DFT results

Ga2 S1 Se1 Te1 (space group Cm), (010) slab, 9.7 Å film; HISS; calculated minimum direct band gap: 2.819 eV